DFT results

compound & system & functional & remark & 0 K thermochemical threshold energy [eV] \\
\hline
the gas-phase dissociative electron attachment e⁻ + AsH2(tBu) → AsH2 + tBu⁻ & - & PBE0-D3(BJ)//ωB97X-D3(BJ) & not checked against measurements & 2.52 \\
capture of a free electron by vapor-phase GeF(NH$_{2}$)$_{3}$ with dissociation to GeF(NH$_{2}$)$_{2}$⁻ + NH$_{2}$ & - & PBE0-D3(BJ)//ωB97X-D3(BJ) & not checked against measurements & 1.64 \\
gas-phase ion-pair formation e⁻ + Mo(iPrCp)H2 → Mo(iPrCp)H⁺ + H⁻ + e⁻ & - & ωB97M-V//ωB97X-D3(BJ) & not checked against measurements; a ground state's spin is unsure & 8.14 \\
dissociative electron attachment to gas-phase BF(OH) yielding F⁻ and B(OH) & - & CCSD(T)//ωB97X-D3(BJ) & not checked against measurements & 1.63 \\
dissociative electron attachment to gas-phase SiF$_{2}$ClI yielding I⁻ and SiF$_{2}$Cl & - & B2GP-PLYP-D3(BJ)//ωB97X-D3(BJ) & not checked against measurements & 0.35 \\
capture of a free electron by vapor-phase TiCl$_{3}$(OH) with dissociation to TiCl$_{3}$⁻ + OH & - & CCSD(T)//ωB97X-D3(BJ) & not checked against measurements; a large triples correction & 2.58 \\
dissociative electron attachment to gas-phase SnH$_{3}$(SH) yielding H⁻ and SnH$_{2}$(SH) & - & B2GP-PLYP-D3(BJ)//ωB97X-D3(BJ) & not checked against measurements & 2.51 \\
I⁺ fragment ion production via e⁻ + FeI$_{3}$ → FeI$_{2}$ + I⁺ + 2e⁻ in the gas phase & - & PBE0-D3(BJ)//ωB97X-D3(BJ) & not checked against measurements; includes a large, rough spin-orbit shift & 11.72 \\
the gas-phase dissociative electron attachment e⁻ + Al(iPr)Cl2 → AlCl2⁻ + iPr & - & r2SCAN-D4//ωB97X-D3(BJ) & not checked against measurements & 0.69 \\
Cl⁺ fragment ion production via e⁻ + OsOCl → OsO + Cl⁺ + 2e⁻ in the gas phase & - & PBE0-D3(BJ)//ωB97X-D3(BJ) & not checked against measurements; a ground state's spin is unsure; lacks the spin-orbit correction & 17.44 \\
gas-phase ion-pair formation e⁻ + BMe(OtBu) → B(OtBu)⁺ (as loosely held pieces) + CH3⁻ + e⁻ & - & CCSD(T)//ωB97X-D3(BJ) & not checked against measurements & 10.48 \\
production of SH⁻ plus Zn(SH) by dissociative attachment of a free electron to vapor-phase Zn(SH)$_{2}$ & - & PBE0-D3(BJ)//ωB97X-D3(BJ) & not checked against measurements & 1.33 \\
electron-impact ion-pair formation from gas-phase AlF$_{2}$I giving AlFI⁺ and F⁻ & - & ωB97M-V//ωB97X-D3(BJ) & not checked against measurements & 10.92 \\
the gas-phase dissociative electron attachment e⁻ + Ni(CO)(CNMe) → Ni(CNMe)⁻ + CO & CNMe: methyl isocyanide & ωB97M-V//ωB97X-D3(BJ) & not checked against measurements; the double hybrid and the other functionals disagree; spin-contaminated & 1.91 \\
electron-impact ion-pair formation from gas-phase BCl(AsH$_{3}$) giving B(AsH$_{3}$)⁺ and Cl⁻ & - & CCSD(T)//ωB97X-D3(BJ) & not checked against measurements; the neutral has a lower form & 8.16 \\
the gas-phase dissociative ionization e⁻ + IrCl3(OH) → IrCl3 + OH⁺ + 2 e⁻ & - & PBE0-D3(BJ)//ωB97X-D3(BJ) & not checked against measurements & 15.48 \\
H⁺ fragment ion production via e⁻ + CuHF → CuF + H⁺ + 2e⁻ in the gas phase & - & B2GP-PLYP-D3(BJ)//ωB97X-D3(BJ) & not checked against measurements & 14.88 \\
the gas-phase dissociative ionization e⁻ + AlBrI2 → AlBrI + I⁺ + 2 e⁻ & - & PBE0-D3(BJ)//ωB97X-D3(BJ) & not checked against measurements & 13.67 \\
gas-phase ion-pair formation e⁻ + SiMe3(OMe) → SiMe2(OMe)⁺ + CH3⁻ + e⁻ & - & B2GP-PLYP-D3(BJ)//ωB97X-D3(BJ) & not checked against measurements & 9.85 \\
gas-phase dissociative ionization e⁻ + MoCl5(NMe3) → MoCl4(NMe3) + Cl⁺ + 2 e⁻ & - & PBE0-D3(BJ)//ωB97X-D3(BJ) & not checked against measurements & 14.55 \\
gas-phase ion-pair formation e⁻ + CuCp2 → CuCp⁺ + Cp⁻ + e⁻ & - & B2GP-PLYP-D3(BJ)//ωB97X-D3(BJ) & not checked against measurements & 7.21 \\
the gas-phase dissociative electron attachment e⁻ + HNO3 → NO2⁻ + OH & parent molecule: nitric acid & CCSD(T)//ωB97X-D3(BJ) & not checked against measurements & -0.23 \\
gas-phase dissociative ionization e⁻ + Me-amd → CH3NC(CH3)N + CH3⁺ + 2 e⁻ & parent molecule: the neutral radical of the N,N'-dimethylacetamidinato ligand & CCSD(T)//ωB97X-D3(BJ) & not checked against measurements & 12.94 \\
dissociative electron attachment to gas-phase WF$_{5}$Cl yielding F⁻ and WF$_{4}$Cl & - & B2GP-PLYP-D3(BJ)//ωB97X-D3(BJ) & not checked against measurements & 1.35 \\
gas-phase electron-impact dissociative ionization e + TiH$_{2}$ → TiH⁺ + H + 2e & - & B2GP-PLYP-D3(BJ)//ωB97X-D3(BJ) & not checked against measurements & 9.18 \\
electron-induced ion-pair dissociation of gaseous ScCl$_{3}$(NH$_{3}$) into NH$_{3}$⁺ and ScCl$_{3}$⁻ & - & r2SCAN-D4//ωB97X-D3(BJ) & not checked against measurements & 9.65 \\
dissociative electron attachment to gas-phase Mg(allyl) yielding allyl⁻ and Mg & - & r2SCAN-D4//ωB97X-D3(BJ) & not checked against measurements & 0.43 \\
gas-phase ion-pair formation e⁻ + Sn(nBu)Cl3 → SnCl3⁻ + nBu⁺ (rearranged) + e⁻ & - & B2GP-PLYP-D3(BJ)//ωB97X-D3(BJ) & not checked against measurements & 5.77 \\
the gas-phase dissociative electron attachment e⁻ + W(CO)2(N2) → W(CO)(N2)⁻ + CO & - & B2GP-PLYP-D3(BJ)//ωB97X-D3(BJ) & not checked against measurements & 1.33 \\
gas-phase dissociative electron attachment e⁻ + LaCl3(SMe2) → LaCl2(SMe2) + Cl⁻ & - & B2GP-PLYP-D3(BJ)//ωB97X-D3(BJ) & not checked against measurements & 2.11 \\
gas-phase DEA channel BBr$_{3}$(thf) + e⁻ → Br⁻ + BBr$_{2}$(thf) & thf: tetrahydrofuran & B2GP-PLYP-D3(BJ)//ωB97X-D3(BJ) & not checked against measurements & 0.89 \\
gas-phase dissociative ionization e⁻ + SiH3(iPr-amd) → SiH2(iPr-amd) + H⁺ + 2 e⁻ & iPr-amd: N,N'-diisopropylacetamidinato & PBE0-D3(BJ)//ωB97X-D3(BJ) & not checked against measurements & 17.17 \\